At the r²SCAN+rVV10 level, one N2 molecule in Si2N2O glass (limiting constriction of one cell, 8 Si/6 N/2 O ring, centered 1.54 Å from the closest atom of the pristine network, guest–host d_min = 2.27 Å for N···O) (remark: not checked against measurements; a learned potential made the glass; for the intact gas, which may also react with the glass) shows a percolation barrier for permeation through the glass, measured from the free gas of 4.39 eV, an E_TS − E_min for diffusion (TS: highest point of the easiest path through the glass, min: lowest-energy site) of 3.81 eV and a ΔE_ZPE for the barrier to permeation of 0.07 eV.
According to scalar-relativistic r²SCAN, an isolated pair of neutral Tc and W atoms (lowest electronic state found, classical scattering by the repulsive part of the potential, Tc striking W at rest, by laboratory energy) (remark: not checked against measurements) has a nuclear stopping cross section at 153 eV of 322 eV Å², a nuclear stopping cross section at 460 eV of 665 eV Å², a nuclear stopping cross section at 1533 eV of 1330 eV Å² and a nuclear stopping cross section at 4598 eV of 2260 eV Å².
At the r²SCAN+rVV10 level, thiophene adsorbed on bare Cu(111) (associative (non-dissociative) adsorption at 1.14 nm⁻²) shows a net QTAIM charge of the adsorbate of 0.04 e and a Δφ upon adsorption of -1.04 eV.
At the DFT-r2SCAN level, a substitutional rhodium impurity at the carbon site in 3C-silicon carbide in F-43m, #216 (defect charge of +1) shows a distance of the rhodium atom from its nominal lattice position of 0.00 Å.
According to HSE06 on r²SCAN geometries, a Zn atom (bonded to 4 O; 3.62 Å from the defect) at an O vacancy (charge 0; the missing O was bonded to 1 In and 3 Zn; nearest metals Zn at 1.7 Å, Zn at 1.9 Å, In at 2.2 Å, Zn at 2.4 Å and Zn at 3.1 Å) in amorphous In-Zn oxide (In:Zn = 1:3) (remark: such values missed their lab check; a learned potential made the glass; it may ionize in a larger cell; the sign means little, as η is near 1) has a ⁶⁷Zn quadrupolar coupling constant C_Q of -16.0 MHz.
At the r²SCAN + a Boltzmann size-effect model level, Li2RhGa in F-43m, #216 (monocrystalline with (001) top facet, current flow in the plane of that facet and normal to [110], zero surface specularity) (remark: not checked against measurements; its bulk resistivity comes from a calculation that missed its lab check) shows a resistivity at 295 K for a film thickness of 5 nm of 18.9 uOhm cm, a resistivity at 295 K for a film thickness of 10 nm of 13.8 uOhm cm and a resistivity at 295 K for a film thickness of 20 nm of 10.9 uOhm cm.
At the DFT-r2SCAN level, a substitutional chromium impurity at the hafnium site in t-hafnium oxide (remark: this charge state isn't settled) shows a d_NN(Cr–O) at q = +2 of 1.67 Å, a distance of the Cr atom from the lattice site, charge +2 of 0.00 Å, a d_NN(Cr–O) at q = +1 of 1.73 Å, a distance of the Cr atom from the lattice site, charge +1 of 0.00 Å, a d_NN(Cr–O) at q = -2 of 2.06 Å and a distance of the Cr atom from the lattice site, charge -2 of 0.24 Å.
According to PW6B95-D3(BJ)//ωB97X-D3(BJ), the pre-reactive complex for the oxidative addition reaction RhCl(CO) + NH3 → RhH(NH2)Cl(CO) in the gas phase (S = 1) (remark: not checked against measurements) has a relative enthalpy at 298 K (vs. separated reactants) of -83.6 kJ/mol.
According to ωB97M-V//ωB97X-D3(BJ), the gas-phase reaction HN(CH3)2 + cyclo[NHSiH2NHSiH2] → CH3N(CH3)SiH2NHSiH2NH2 (second reactant: a molecular model of a silazane ring of two Si; surface modeled: silicon nitride) (remark: not checked against measurements; a structure keeps a stray imaginary mode) has an activation enthalpy at 298 K relative to the separated reactants on the singlet surface of 33.2 kJ/mol.
According to PBEsol on r²SCAN+rVV10 geometries, Ruddlesden-Popper Sr2TiO4 with 4 Pb for Sr in 4 formula units (lowest arrangement found, stress-free, space group P21/m, the ideal Ruddlesden-Popper cell's axes a ≤ b) (remark: not checked against measurements) has an average Born effective charge of Ti along the a axis of 6.44 e, a mean titanium dynamical effective charge along the b axis of 5.71 e, a Born effective charge along c averaged over all Ti ions of 5.19 e, an average Born effective charge of O along the a axis of -3.15 e, a mean oxygen dynamical effective charge along the b axis of -2.74 e and a Born effective charge along c averaged over all O ions of -2.83 e.
According to DFT-r2SCAN, an In atom (bonded to 6 O; 3.98 Å from the defect) at interstitial H (charge -1; as H on metal; nearest metals Zn at 1.8 Å, In at 2.0 Å, In at 2.1 Å, Zn at 3.2 Å and In at 3.3 Å) in amorphous InGaZnO_x (In/Ga/Zn molar ratio 10/1/1) (remark: such values missed their lab check, which had only other elements; a learned potential made the glass; usually not the lowest form at this charge) has an indium-115 quadrupolar coupling C_Q of 145 MHz and a η_Q of 0.62.
At the harmonic transition-state theory on r²SCAN+rVV10//rev-vdW-DF2 level, Al(CH3)2BrCl* + TiBr3* → Ti(CH3)Br3* + Al(CH3)BrCl* on Al3Ti(110) (Al termination) (remark: the same calculation in rev-vdW-DF2 missed its lab check on barriers; the saddle is only one stage's, and another may be higher; DFT didn't follow the whole path) shows a common logarithm of the rate constant of the back reaction in s⁻¹ per site, at 300 °C and unit coverages of -1.0.
According to r²SCAN+rVV10, the initially bare AlN(10-10) surface at HF coverage of 6.5 nm⁻² (0.93 nm² slab cell) (remark: from a provisional projection) has a mean F-Al ICOHP for added F bonded to 1 Al of -7.70 eV and an average F–Al ICOBI of added F atoms coordinated to 1 Al of 0.62.
At the r²SCAN+rVV10 level, the reaction Si-O + HCl → Si-Cl + H-O of one molecule with one Si-O bond in organosilicate glass (SiCOH) with one methyl group to three Si (modelled as Si30C10O55H30) (at one 1.63 Å bond picked for a low product, with the attacked Si bonded to 3 O and 1 C, and the leaving O to 2 Si at an angle of 151° to the bond) (remark: not checked against measurements; the glass is a bond-switching model) shows an energy of the unreacted molecule adjacent to the bond vs. the isolated molecule and guest-free glass of -0.12 eV.
At the DFT (LDA) level, rutile-type TiO2 with 1 Al and 1 Ta substituted on the Ti sublattice per 8-formula-unit cell (most stable candidate in the search, +2% biaxially strained (001) layer with Cm symmetry, rutile prototype axes with b ≥ a) (remark: not checked against measurements) shows an a-axis lattice constant of 4.642 Å, a unit cell parameter b of 4.642 Å, a cell length c of 2.895 Å, a cell volume divided by the number of formula units of 31.19 Å³ and a maximum deviation of the cell angles from 90° of 0.3 degrees.
According to r²SCAN+rVV10, an O vacancy near the interface of amorphous SiO2 on amorphous InGaZnO4 (model 2) (5.4 Å into the amorphous SiO2 from interface 1, total charge 0, reaction: Si-Si + a free H atom → Si• + H-Si, or a bridge of H) (remark: one path at one site in one model; the start was held apart, and is no minimum; not checked against measurements) has an energy of the initial state relative to the neutral site alone and a free H atom of -0.05 eV.